Q: What does PBE0-D3(BJ)/SMD//B3LYP-D4 give for Si-N bond scission by aqueous HF in Si(NH2)3-NH2 (a model cluster for Si3N4) (explicit solvation by 4 further H2O, 1 mol dm⁻³ etchant, associative mechanism as an alternative to the lowest route found) (remark: this method missed its lab check; ωB97M-V's Si-N barriers are far below those from measured etch rates)?
A: The Δ‡G at 25 °C (greatest increase from the reactants or any preceding local minimum) is 32.9 kJ/mol.

Task: estimate the HSE06 result for Si on Al's site near the interface of amorphous Al2O3 on amorphous InGaZnO4 (0.5 Å into the amorphous Al2O3 from interface 2, at a site bonded to 4 O) (remark: one site in one model).
Answer: total spin moment in charge state +1 0.00 Bohr magnetons, minimum bond length at the Si atom (Si–O bond), charge state +1 1.604 Å and IAO partial charge on Si (charge state +1) 1.76 e

Task: estimate the r2SCAN ΔSCF on r2SCAN+rVV10 geometries result for an N atom (bonded to 2 C and Hf; one of 2 alike) of intact adsorbed Hf(NMe2)4 on bare NiSi(010), in the setting Pnma, whose b is the shortest axis (coverage 0.44 per nm²) (remark: its lab check passed, but had no case like this; the thin slab distorts; the surface is metastable, as it has a lower form; partly dissociated, with a bond stretched by over 18%).
Answer: N 1s binding energy (referenced to the Fermi level, calibrated to one measured line) 398.02 eV

Q: What does HSE06 on r2SCAN geometries give for 3C-SiC (F-43m) with Cd on 3.12% of the C sites (1.5×10²¹ cm⁻³) (periodic array of neutral dopants, at the undoped r2SCAN lattice, no spin-orbit coupling) (remark: not checked against measurements)?
A: The calculated minority-spin in-gap impurity band centroid above the valence band edge is 2.42 eV, the calculated lower edge of the spin-down (minority) in-gap impurity band relative to EV is 2.30 eV, the calculated top of the spin-down (minority) in-gap impurity band, referenced to the valence band top is 2.68 eV, the minority-spin (↓) in-gap IB filling is 100 %, the projection of the spin-down (minority) in-gap impurity band onto the Cd atom is 24 % and the contribution from the neighbours of Cd to the impurity band in the band gap (minority spin) is 28 %.